First-principles data

LiPb2NbO5 (space group P4mm) by r2SCAN => enthalpy of formation -2.1 eV per atom
MoTeS (space group F-43m) by r²SCAN+D4 => enthalpy of formation -0.6 eV per atom
AgNaC2 (space group P4/mmm) by r2SCAN => enthalpy of formation 0.4 eV per atom
CuCeLiP2 (space group P3m1) by r2SCAN => enthalpy of formation -1.0 eV per atom